willemite-II Si3N4 [I-43d]; DFT (PBEsol); mean electron mass: 0.61 electron masses [observed: Si3N4 (amorphous): electron mass = 0.5 m_e (film, approximate value)]
orthorhombic NbWO4 [#65], -2.4% (100) biaxial strain; DFT (LDA); longest distance from W to its first shell of neighbours: 1.987 Å; strain normal to the (100) plane: 0.766 %
BaPd2Sb2 [P4/mmm]; vdW-DF-C09; density of states within about 0.2 eV of the Fermi level: 0.394 states/eV per atom
orthorhombic LiSrEuPb3 [#69]; PBE+U; lattice constant a: 7.998 Å; lattice constant b: 10.49 Å; lattice constant c: 18.08 Å
hexagonal WSi2 [#180], +0.8% (0001) biaxial strain; DFT (PBE); lowest optical phonon at the zone centre (negative if imaginary): 146.0 cm⁻¹
tetragonal SnO; DFT (PBE) (remark: doubtful: it includes the strain energy of another functional's geometry); energy of formation: -1.23 eV per atom [observed: formation enthalpy = -68.4 kcal/mol (single crystal, 298 K)]
cubic SiPb [#225]; DFT (PBE) (remark: without LO-TO splitting); top optical phonon: 171 cm⁻¹
TiTa2NbC4 [P2/m]; PET-MAD-S 1.6 (machine-learned potential); lowest optical phonon at the zone centre (negative if imaginary): 98.29 cm⁻¹